[r2SCAN] amorphous InGaZnO₄ quenched at 270 K/ps, In atom (neighbours O at 2.06, 2.15, 2.19, 2.20, 2.21 and 2.37 Å; nearest metal Ga at 3.09 Å; 3.48 Å from the defect) at interstitial H (charge 0; as H on metal; nearest metals Zn at 1.7 Å, Ga at 2.4 Å, Zn at 2.5 Å, Ga at 2.8 Å and In at 3.0 Å) (remark: a learned potential made the glass; the structure isn't a minimum in HSE06; this method's Ga and In couplings were 30 to 70% too small in two measured radicals; the isotropic part lacks core polarization; this form is never the stable one in HSE06): isotropic part of the ¹¹⁵In hyperfine tensor = -40.2 MHz, weakest principal hyperfine coupling to the indium-115 nucleus = -39.1 MHz, second-strongest principal hyperfine coupling to the indium-115 nucleus = -40.7 MHz, ¹¹⁵In A-tensor principal value (largest by absolute value) = -40.8 MHz